Computed values

Compound & System & Functional & Remark & Initial-state In 1s binding-energy shift (relative to its element's mean in the defect-free film) [eV] & Initial-state In 1s binding-energy shift (relative to the same atom without the defect) [eV] \\
\hline
low-density a-InGaZnO4 model with ρ = 4.75 g·cm⁻³ & In atom (bonded to 5 O; 3.73 Å from the defect) at interstitial H (charge -1; as H on metal; nearest metals Ga at 1.6 Å, In at 2.6 Å, Zn at 2.7 Å, In at 3.4 Å and Ga at 3.6 Å) & r²SCAN & not checked against measurements; a learned potential made the glass; usually not the lowest form at this charge; without the cell's charged background, about 0.2 eV higher per unit of positive charge; with the core hole its sign may differ & 0.12 & -0.18 \\
amorphous phase of In-Ga-Zn-O with 4:1:1 cation stoichiometry & In atom (bonded to 5 O; 3.91 Å from the defect) at an O vacancy holding one H (charge +1; as H on metal; the missing O was bonded to 3 In and 1 Ga; nearest metals In at 2.2 Å, In at 2.2 Å, In at 2.3 Å, Ga at 2.4 Å and In at 3.1 Å) & r²SCAN & not checked against measurements; a learned potential made the glass; without the cell's charged background, about 0.2 eV higher per unit of positive charge; with the core hole its sign may differ & 0.08 & 0.12 \\
amorphous In-Ga-Zn oxide (In:Ga:Zn = 10:1:1) & In atom (bonded to 6 O; 2.81 Å from the defect) at interstitial H (charge +1; as a hydroxyl; nearest metals In at 2.6 Å, In at 2.7 Å, In at 2.8 Å, Ga at 3.0 Å and In at 3.2 Å) & r²SCAN & not checked against measurements; a learned potential made the glass; without the cell's charged background, about 0.2 eV higher per unit of positive charge; with the core hole its sign may differ & -0.41 & 0.32 \\
amorphous phase of In-Ga-Zn-O with 3:1:1 cation stoichiometry & In atom (neighbours O at 2.07, 2.07, 2.12, 2.16 and 2.23 Å; nearest metal In at 3.07 Å; 2.5 Å from the defect) at an O vacancy (charge +2; the missing O was bonded to 2 In, 1 Ga and 1 Zn; nearest metals Zn at 2.1 Å, In at 2.5 Å, In at 2.5 Å, Ga at 2.7 Å and In at 3.5 Å) & r²SCAN & not checked against measurements; a learned potential made the glass; includes a lasting rearrangement of the glass; without the cell's charged background, about 0.2 eV higher per unit of positive charge; with the core hole its sign may differ & 0.08 & 0.44 \\
amorphous In-Zn oxide (In:Zn = 1:1) & In atom (bonded to 5 O; to 4 O without the defect; 3.78 Å from the defect) at interstitial H (charge +1; as a hydroxyl; nearest metals In at 2.5 Å, In at 2.7 Å, In at 2.7 Å, Zn at 2.8 Å and Zn at 2.9 Å) & r²SCAN & not checked against measurements; a learned potential made the glass; includes a lasting rearrangement of the glass; without the cell's charged background, about 0.2 eV higher per unit of positive charge; with the core hole its sign may differ & 0.43 & 0.10 \\
amorphous phase of In-Ga-Zn-O with 5:1:6 cation stoichiometry & In atom (bonded to 5 O; 3.39 Å from the defect) at interstitial H (charge +1; as a hydroxyl; nearest metals Zn at 2.4 Å, Zn at 2.5 Å, In at 2.5 Å, Zn at 2.5 Å and Ga at 2.6 Å) & r²SCAN & not checked against measurements; a learned potential made the glass; without the cell's charged background, about 0.2 eV higher per unit of positive charge; with the core hole its sign may differ & 0.28 & 0.13 \\
amorphous In-Ga-Zn oxide (In:Ga:Zn = 2:1:1) & In atom (with a share of the trapped electrons; neighbours O at 2.10, 2.27 and 2.53 Å; nearest metal Zn at 2.60 Å; 3.08 Å from the defect) at interstitial H (charge -1; as a hydroxyl; nearest metals In at 2.6 Å, In at 2.6 Å, Ga at 2.6 Å, In at 3.0 Å and In at 3.1 Å) & r²SCAN & not checked against measurements; a learned potential made the glass; it may ionize in a larger cell; metals trap two of the electrons, and in HSE06 such forms are almost never as stable as charge +1; includes a lasting rearrangement of the glass; without the cell's charged background, about 0.2 eV higher per unit of positive charge; with the core hole its sign may differ & 0.24 & -0.03 \\
In2O3 in the amorphous phase & In atom (bonded to 6 O; 3.61 Å from the defect) at an O vacancy (charge +2; the missing O was bonded to 3 In; nearest metals In at 2.5 Å, In at 2.9 Å, In at 3.2 Å, In at 3.6 Å and In at 3.8 Å) & r²SCAN & not checked against measurements; a learned potential made the glass; includes a lasting rearrangement of the glass; without the cell's charged background, about 0.2 eV higher per unit of positive charge; with the core hole its sign may differ & 0.13 & -0.04 \\